First-principles data

dicesium telluride (space group No. 122) by r2SCAN+rVV10 => volume 61 Å³/atom
K2TeSe2 (space group No. 36) by r2SCAN+rVV10 => volume 31 Å³/atom